Computed values

As2Se3 (space group C2/m), interstitial Na | r²SCAN+rVV10 | r_min(Na–Se), charge state q = +1: 2.77 angstrom